{"compound": "gas-phase reaction GeCl4 → GeCl3 + Cl", "method": "ωB97M-V//PBE0-D3(BJ)", "bond dissociation enthalpy at 298 K [kJ/mol]": 367.5, "Gibbs energy of reaction at 298 K and 1 bar [kJ/mol]": 322, "Gibbs energy of reaction at 500 K and 1 bar [kJ/mol]": 291, "Gibbs energy of reaction at 700 K and 1 bar [kJ/mol]": 260}
{"compound": "the gas-phase reaction SnCl2(OMe2) → SnCl2 + Me2O", "method": "ωB97M(2)//PBE0-D3(BJ)", "remark": "not checked against measurements", "bond dissociation enthalpy at 298 K [kJ/mol]": 72.6}
{"compound": "the gas-phase reaction S(NEt2)2 → S(NEt2) + NEt2", "method": "ωB97M(2)//PBE0-D3(BJ)", "remark": "not checked against measurements", "bond dissociation enthalpy at 298 K [kJ/mol]": 199.4}
{"compound": "gas-phase reaction ScCp2(SiMe3) → ScCp2 + SiMe3", "method": "r2SCAN-D4//PBE0-D3(BJ)", "remark": "not checked against measurements", "bond dissociation enthalpy at 298 K [kJ/mol]": 203.1}
{"compound": "gas-phase reaction GaH2(OiPr) → GaH2 + OiPr", "method": "ωB97M(2)//PBE0-D3(BJ)", "remark": "not checked against measurements", "bond dissociation enthalpy at 298 K [kJ/mol]": 408.0}
{"compound": "gas-phase reaction Sb(iPr)3 → Sb(iPr)2 + iPr", "method": "ωB97M(2)//PBE0-D3(BJ)", "bond dissociation enthalpy at 298 K [kJ/mol]": 227.4}
{"compound": "gas-phase reaction B(CH2SiMe3)Cl2 → BCl2 + CH2SiMe3", "method": "ωB97M(2)//PBE0-D3(BJ)", "remark": "not checked against measurements", "bond dissociation enthalpy at 298 K [kJ/mol]": 460.4}
{"compound": "the gas-phase reaction GaCl2(OSiH3) → GaCl(OSiH3) + Cl", "method": "ωB97M(2)//PBE0-D3(BJ)", "remark": "not checked against measurements", "bond dissociation enthalpy at 298 K [kJ/mol]": 408.1}
{"compound": "gas-phase reaction Sn(iPrCp)2 → Sn(iPrCp) + iPrCp", "method": "r2SCAN-D4//PBE0-D3(BJ)", "remark": "not checked against measurements", "bond dissociation enthalpy at 298 K [kJ/mol]": 250.0}
{"compound": "gas-phase reaction InH2(NH2) → InH(NH2) + H", "method": "PBE0-D3(BJ)", "remark": "not checked against measurements", "bond dissociation enthalpy at 298 K [kJ/mol]": 290.5, "reaction entropy at 298 K and 1 bar [J/(mol K)]": 116}
{"compound": "gas-phase reaction TeCl(NMe2) → TeCl + NMe2", "method": "PBE0-D3(BJ)", "remark": "not checked against measurements; spin-orbit coupling is treated only roughly", "bond dissociation enthalpy at 298 K [kJ/mol]": 187.6, "reaction entropy at 298 K and 1 bar [J/(mol K)]": 167}
{"compound": "gas-phase reaction Zn(allyl)Me → ZnMe + allyl", "method": "PBE0-D3(BJ)", "remark": "not checked against measurements", "bond dissociation enthalpy at 298 K [kJ/mol]": 225.5, "reaction entropy at 298 K and 1 bar [J/(mol K)]": 140}
{"compound": "the gas-phase reaction Al(NEtMe)3 → Al(NEtMe)2 + NEtMe", "method": "r2SCAN-D4//PBE0-D3(BJ)", "remark": "not checked against measurements", "bond dissociation enthalpy at 298 K [kJ/mol]": 348.7}
{"compound": "gas-phase reaction SiF3(NSi2H6) → SiF3 + NSi2H6", "system": "NSi2H6: disilylamido", "method": "ωB97M-V//PBE0-D3(BJ)", "remark": "not checked against measurements", "bond dissociation enthalpy at 298 K [kJ/mol]": 524.0, "Gibbs energy of reaction at 298 K and 1 bar [kJ/mol]": 466, "Gibbs energy of reaction at 500 K and 1 bar [kJ/mol]": 427, "Gibbs energy of reaction at 700 K and 1 bar [kJ/mol]": 389}
{"compound": "gas-phase reaction Zr(iPr)(NMe2)3 → Zr(NMe2)3 + iPr", "method": "ωB97M(2)//PBE0-D3(BJ)", "remark": "not checked against measurements", "bond dissociation enthalpy at 298 K [kJ/mol]": 271.2}
{"compound": "gas-phase reaction CdCl → Cd + Cl", "method": "r2SCAN-D4//PBE0-D3(BJ)", "bond dissociation enthalpy at 298 K [kJ/mol]": 211.3}
{"compound": "the gas-phase reaction VBr2 → VBr + Br", "method": "ωB97M(2)//PBE0-D3(BJ)", "bond dissociation enthalpy at 298 K [kJ/mol]": 405.6}
{"compound": "gas-phase reaction AlMe2Cl(thf) → AlMe2Cl + THF", "system": "thf: tetrahydrofuran", "method": "CCSD(T)//PBE0-D3(BJ)", "bond dissociation enthalpy at 298 K [kJ/mol]": 117.7}
{"compound": "gas-phase reaction SnMe3(Me-amd) → SnMe2(Me-amd) + Me", "system": "Me-amd: N,N'-dimethylacetamidinato", "method": "r2SCAN-D4//PBE0-D3(BJ)", "bond dissociation enthalpy at 298 K [kJ/mol]": 254.5}
{"compound": "gas-phase reaction SnCl3(dmae) → SnCl3 + dmae", "system": "dmae: 2-dimethylaminoethoxo", "method": "PBE0-D3(BJ)", "remark": "not checked against measurements", "bond dissociation enthalpy at 298 K [kJ/mol]": 332.7, "reaction entropy at 298 K and 1 bar [J/(mol K)]": 217}
{"compound": "the gas-phase reaction Mo(SiMe3)F5 → MoF5 + SiMe3", "method": "ωB97M-V//PBE0-D3(BJ)", "remark": "not checked against measurements", "bond dissociation enthalpy at 298 K [kJ/mol]": 150.3, "Gibbs energy of reaction at 298 K and 1 bar [kJ/mol]": 94, "Gibbs energy of reaction at 500 K and 1 bar [kJ/mol]": 54, "Gibbs energy of reaction at 700 K and 1 bar [kJ/mol]": 16}
{"compound": "gas-phase reaction ScCl2I → ScCl2 + I", "method": "CCSD(T)//PBE0-D3(BJ)", "remark": "not checked against measurements", "bond dissociation enthalpy at 298 K [kJ/mol]": 356.2}
{"compound": "gas-phase reaction Ni(dmamp)2 → Ni(dmamp) + dmamp", "system": "dmamp: 1-dimethylamino-2-methyl-2-propoxo", "method": "r2SCAN-D4//PBE0-D3(BJ)", "remark": "not checked against measurements; a ground state's spin is unsure; the program warned about an electronic state", "bond dissociation enthalpy at 298 K [kJ/mol]": 433.5}
{"compound": "gas-phase reaction Sc(guan)3 → Sc(guan)2 + guan", "system": "guan: N,N'-diisopropyl-2-dimethylamidoguanidinato", "method": "PBE0-D3(BJ)", "remark": "not checked against measurements; the functionals disagree widely", "bond dissociation enthalpy at 298 K [kJ/mol]": 454.9, "reaction entropy at 298 K and 1 bar [J/(mol K)]": 278}